Calculated properties

Crystal; Functional; Result
La2SiO5(100)/Ba3SiO5(001) stack; r²SCAN+rVV10 with HSE06 band edges; "ΔE_v (La2SiO5 relative to Ba3SiO5) -1.92 eV; ΔE_c (La2SiO5 relative to Ba3SiO5) -0.618 eV"
SnS2(0001)/LiC(101) stack; r²SCAN+rVV10 with HSE06 band edges; "ΔE_v (SnS2 relative to LiC) -0.939 eV; ΔE_c (SnS2 relative to LiC) -3.30 eV"